We ran CCSD(T)//ωB97X-D3(BJ) on the gas-phase oxidative addition RhCp + CH4 → RhH(CH3)Cp (remark: the same calculation in ωB97M-V missed its lab check on transition metals' reaction enthalpies) and found that its ΔH_rxn at 298 K is -74.7 kJ mol⁻¹.
When the etch step (*O)3Si(OH) + HF(g) → (*O)3SiF + H2O(g) (HF replacing OH, with a neighbouring group of the surface as the proton's relay) on α-quartz SiO2(10-10) with 7.6 vicinal silanols per nm² (1.31 nm² slab model) is calculated with transition-state theory on HSE06-D3(BJ)//r2SCAN+rVV10 with a CCSD(T) cluster correction (remark: r2SCAN+rVV10 missed its lab check on barriers; a higher saddle may lie on the way), the log10 of the rate of passage through the TS in s⁻¹ per free site from the gas-phase reactant at 1 Torr and 25 °C is -17.4, the log10 of the rate of passage through the TS in s⁻¹ per free site from the gas-phase reactant at 1 Torr and 250 °C is -9.0, the log10 of the rate of passage through the TS in s⁻¹ per free site from the gas-phase reactant at 1 Torr and 600 °C is -4.5, the log10 of the rate constant in s⁻¹ for passage from the adsorbed state through the TS at 25 °C is -16.8, the log10 of the rate constant in s⁻¹ for passage from the adsorbed state through the TS at 250 °C is -4.3 and the log10 of the rate constant in s⁻¹ for passage from the adsorbed state through the TS at 600 °C is 2.4.
We ran rev-vdW-DF2 on r2SCAN+rVV10 geometries on one Ar atom in organosilicate glass (SiCOH) with CH3/Si = 2/3 (Si27C18O45H54 model) (remark: not checked against measurements; the glass is a bond-switching model) and found that its solution energy at the most stable site (relative to the free gas, negative if bound, median of 5 cells) is -0.19 eV.
When the reaction HfCp(NMe2)3 → C11H22HfN3* + H* (by C-H scission; HfCp(NMe2)3 = (cyclopentadienyl)tris(dimethylamido)hafnium) at a full inhibitor layer of hexanethiol (bound by HexSH → C6H13S* + ½ H2; 5.7 per nm²), less one molecule per cell, on clean ruthenium (0001) surface (supercell area 1.57 nm², p_gas = 10 Pa) is calculated with transition-state theory on optB88-vdW//r2SCAN+rVV10 (remark: not checked against measurements; from a constrained structure, not a true saddle; with estimated vibrations), the Arrhenius activation energy of the reaction from the adsorbed state at 250 °C is 4.87 eV, the base-10 logarithm of the unimolecular rate constant from the adsorbed state in s⁻¹ at 250 °C is -38.6 and the base-10 logarithm of the reactive sticking coefficient, 250 °C is -49.2.
When an O atom (bonded to 3 In and 1 Ga at 1.91 to 2.40 Å) in amorphous InGaZnO_x (In/Ga/Zn molar ratio 2/1/1) (melt-quench model no. 1, without defects) is calculated with r²SCAN (remark: such values missed their lab check; a learned potential made the glass), the C_Q (e²qQ/h) of ¹⁷O is 2.87 MHz and the asymmetry η_Q of the quadrupole coupling tensor is 0.30.
We ran r2SCAN+rVV10 on parallel bilayer MoS2 on the sliding pathway with initial state AbA BcB and final state AbA CaC (anion sites in capitals, lowest plane first, at a biaxial strain of +4%) (remark: not checked against measurements) and found that its peak interlayer shear stress τ_max is 477 MPa, its 2D elastic coefficient C11 for an individual layer is 108.7 N/m and its 2D elastic coefficient C12 for an individual layer is 28.0 N/m.
When a polar o-phase (Pca21) HfO2 (010) film with 6 layers of metal ions and vacuum on both sides (polar axis: c, adsorbed NH3: 1 per face, cell area: 26 Å²) is calculated with HSE06 on r2SCAN+rVV10 geometries (remark: not checked against measurements; sensitive to the arrangement of H; the k-mesh can miss a band edge), the average bulk-based EA of the two surfaces is 0.33 eV.
We ran LAK on r2SCAN geometries on an O atom (bonded to 3 In at 2.05 to 2.15 Å) in InGaZnO4 (amorphous) (melt-quench model no. 4, without defects) (remark: such values missed their lab check; a learned potential made the glass) and found that its C_Q (e²qQ/h) of ¹⁷O is 4.38 MHz.
When MoOF(ads) → MoF(ads) + O(ads) on the Mo(110) surface is calculated with RPBE//rev-vdW-DF2 (remark: this method puts whole depositions too far uphill), the ΔE_rxn (species adsorbed separately) is -0.21 eV.
We ran rev-vdW-DF2 on pseudomorphic Os on Cu(111) (remark: the same calculation in r2SCAN+rVV10 missed its lab check on wetting) and found that its energy cost per film atom of growing monolayer 1 from strain-free bulk metal (negative when wetting is favoured) is 1.10 eV, its ΔE per atom for adding monolayer 2 from unstrained bulk metal is 0.52 eV, its ΔE per atom for adding monolayer 3 from unstrained bulk metal is 0.57 eV, its γ(1 ML/substrate) − γ(bare substrate), with μ_metal = E_bulk is 3.12 J/m², its E_b(1 ML) = (E_slab + N E_atom − E_ML/slab)/N is 7.61 eV and its energy per atom for the first ML to go subsurface, under the outermost substrate layer is -0.02 eV.
We ran PBEsol + Boltzmann transport with electron-phonon scattering on cubic Li2PtGa [F-43m, no. 216] (remark: the same calculation in r2SCAN missed its lab check) and found that its phonon-limited electrical resistivity at 295 K is 8.27 uOhm cm and its carrier mean free path of the electrons at 295 K, as the ρλ product over the electron-phonon resistivity is 10.3 nm.
When bulk diffusion of Sb in fcc Cu is calculated with RPBE (remark: the same calculation in r2SCAN missed its lab check), the relative energy of substitutional Sb, referenced to the most stable Sb state there is 0.00 eV and the energy of the Sb_Cu–V_Cu pair relative to the most stable Sb state there is 0.65 eV.
When the gas-phase dissociative electron attachment e⁻ + IrCp → Ir⁻ + Cp is calculated with ωB97M-V//ωB97X-D3(BJ) (remark: not checked against measurements), the thermochemical threshold E_th(0 K) is 1.51 eV.
When O-vacancy defect near the interface of an amorphous HfO2 film on amorphous Al2O3 (1.9 Å into the amorphous HfO2 from interface 1, total charge +2, reaction: H in the O vacancy + H on a nearby anion → the vacancy + H2) is calculated with HSE06 (remark: one path at one site in one model; the reactants have a lower arrangement; not checked against measurements), the barrier for the forward reaction is 0.73 eV and the reaction energy ΔE_r (E_FS − E_IS) is -1.78 eV.
We ran TASK on r2SCAN geometries on the I_2 stacking fault on (0001) in hexagonal AlN (aluminum nitride) [P63mc, no. 186] (compressed by 3% perpendicular to the plane, with the work term for that constant stress included, periodic images 48 Å apart) (remark: not checked against measurements) and found that its calculated band gap reduction is 1.015 eV, its ΔE_v relative to the perfect crystal is 0.117 eV and its conduction band minimum relative to that of the pristine bulk is -0.898 eV.
When gaseous GaH2(NH2) (name: amidodihydridogallium) is calculated with binary-encounter-Bethe (BEB) theory on Hartree-Fock orbitals with an ωB97M-V threshold (remark: not checked against measurements), the total ionisation cross section σ_ion for 10 eV electrons is 0.0226 Å², the total ionisation cross section σ_ion for 12 eV electrons is 0.319 Å², the total ionisation cross section σ_ion for 15 eV electrons is 1.14 Å², the total ionisation cross section σ_ion for 20 eV electrons is 2.55 Å², the total ionisation cross section σ_ion for 30 eV electrons is 4.48 Å² and the total ionisation cross section σ_ion for 50 eV electrons is 6.04 Å².
We ran PBE0-D3(BJ)/SMD//B3LYP-D4 with no outer waters on [Bi(H2O)8]3+ + Cl- = [BiCl(H2O)7]2+ + H2O (aqueous) (remark: the same calculation in ωB97M-V/SMD missed its lab check; the method's mean absolute error on like measurements is 8.8 log units) and found that its lg K for complex formation at 25 °C is 13.0.
We ran HSE06 on Zn on Si's site in beta-Si3N4 [P63/m] (charge 0, spin 1, about Cs symmetry, nucleus: N with 2 Si at 1.73 Å and 1 Zn at 1.99 Å, 3.05 Å from the atom with the most spin) and found that its isotropic ¹⁴N hfcc is 11.6 MHz, its dipolar hyperfine coupling T of ¹⁴N (A∥ = A_iso + 2T) is 17.0 MHz, its quadrupolar coupling constant C_Q for nitrogen-14 is 4.22 MHz, its asymmetry of the EFG tensor is 0.52, its Voronoi atomic spin population ρ is 0.703 electrons and its s-projected spin magnetization within the atom's PAW sphere is 0.017 electrons.
We ran PBE0-D3(BJ)/SMD//B3LYP-D4 with 12 explicit outer waters on aqueous complex formation ([Zn(H2O)6]^2+ + C3H10N2 = [Zn(C3H10N2)(H2O)4]^2+ + 2 H2O) (ligand, in any protonation state: 1,3-diaminopropane) (remark: the same calculation in ωB97M-V/SMD missed its lab check; the method's mean absolute error on like measurements is 2.2 log units) and found that its lg K for complex formation at 25 °C is 9.5.
We ran LAK ΔSCF on r2SCAN geometries on a metal with a share of the trapped electrons at interstitial H (charge -1; with two electrons trapped on metals) in amorphous In-Ga-Zn oxide (In:Ga:Zn = 1:2:1) (remark: not checked against measurements; a learned potential made the glass; some sites may ionize in a larger cell; some sites include a lasting rearrangement of the glass; most sites are probably less stable than at charge +1) and found that its 1-standard-deviation spread of the Zn 2p XPS chemical shift over the 4 sites at which that atom is zinc is 0.33 eV.
We ran vdW-DF2 on SiCl4 on the bare rhenium (0001) surface (coverage 0.95 per nm², reacted: split into SiCl3 (on Re) and Cl (on Re), 1 Si-Cl bond opened) (remark: the same calculation in r2SCAN+rVV10 missed its lab check; other products may be lower) and found that its ΔE_ads, reactive, from the gas phase (exothermic < 0) is -1.71 eV.
We ran r2SCAN+rVV10//rev-vdW-DF2 on cubic MoZn6 [Fm-3m, no. 225] (remark: not checked against measurements) and found that its temperature-dependent free energy of formation evaluated at 200 °C in the harmonic approximation is -0.006 eV per atom, its temperature-dependent free energy of formation evaluated at 300 °C in the harmonic approximation is -0.002 eV per atom and its temperature-dependent free energy of formation evaluated at 400 °C in the harmonic approximation is 0.003 eV per atom.
When B on the C site complexed with O in an interstitial position in 4H-silicon carbide [P63mc, no. 186] (4H polytype, charge +1, Cs symmetry, local vibrational mode: the 4th highest of 4, in a phonon gap) is calculated with r²SCAN (remark: its lab check passed, but had no case like this), the harm. freq. is 655 cm⁻¹ and the harmonic wavenumber (¹³C in place of ¹²C at a nearby C) is 648 cm-1.
We ran GGA-PBEsol on rutile TiO2 ((001) film at -3% biaxial strain, space group P42/mnm) (remark: not checked against measurements) and found that its ΔE_strain relative to the unstrained structure is 66.5 meV per formula unit and its average biaxial stress (+ tensile, − compressive) is -12.0 GPa.
When H2S on an a-Al2O3 slab with a surface density of 7.2 F per nm² (adsorbed without dissociation, 0.90/nm²) is calculated with r2SCAN+rVV10 (remark: one small patch, and a learned potential made the glass; the surface is metastable, as it has a lower form; a bond of the surface opens), the total Bader charge summed over the adsorbate atoms, net of nuclear charge is 0.06 e and the adsorption-induced change in vacuum level, ΔE_vac is -0.43 eV.
We ran HSE06 on r2SCAN geometries on an O atom (bonded to 2 In and 1 Ga; to 2 In and 2 Ga without the defect; 3.63 Å from the defect) at interstitial H (charge +1; as a hydroxyl; nearest metals Ga at 2.5 Å, Ga at 2.7 Å, In at 2.7 Å, In at 2.7 Å and Ga at 2.8 Å) in amorphous In-Ga oxide (In:Ga = 1:1) (remark: such values missed their lab check; a learned potential made the glass) and found that its C_Q (e²qQ/h) of ¹⁷O is -3.39 MHz.
We ran r2SCAN+rVV10 on BuSH adsorbed on Si(100)-(2×1), with one H on each dimer atom (coverage 0.85 per nm², intact) and found that its total Bader charge summed over the adsorbate atoms, net of nuclear charge is 0.00 e and its adsorption-induced change in vacuum level, ΔE_vac is -0.31 eV.
We ran ωB97X-D3(BJ) on gaseous GeH2(thf) (name: dihydrido(tetrahydrofuran)germanium) and found that its Hirshfeld charge q(Ge) is 0.00 e, its minimum q_Hirshfeld among terminal H ligands of the central Ge atom is -0.13 e, its max. Hirshfeld charge per terminal H on central Ge is -0.12 e and its Hirshfeld charge on the tetrahydrofuran ligand is 0.25 e.
We ran PBE0-D3(BJ)//ωB97X-D3(BJ) on the gas-phase dissociative ionization e⁻ + V(NMe2) → V⁺ + NMe2 + 2 e⁻ (remark: not checked against measurements) and found that its thermochemical threshold E_th(0 K) is 9.67 eV.
When P in an interstitial position in cubic Ir (iridium) [Fm-3m, no. 225] is calculated with r²SCAN, the Ω_rel (supercell size: 216 sites) is 19.5 Å3, the shortest defect–Ir distance is 2.18 Å and the QTAIM charge of the P defect atom is 0.81 e.
When dissolved Cu in Nb [Im-3m] is calculated with optB86b-vdW on r2SCAN geometries (remark: the same calculation in r2SCAN missed its lab check), the activation energy for interstitial diffusion at equilibrium, referenced to the most stable site is 2.64 eV.
When the tetragonal P42/nmc phase of ZrO2 with Y (6.25% of cation sites) and Gd (6.25% of cation sites), charge-balanced by vacancies on 3.12% of the O sublattice (zero pressure, one Zr28Y2Gd2O62 SQS) is calculated with GGA-PBEsol (remark: not checked against measurements), the shortest edge length of the pseudo-cubic unit cell is 5.119 Å, the intermediate pseudocubic lattice parameter is 5.123 Å and the largest of the three pseudocubic cell lengths is 5.142 Å.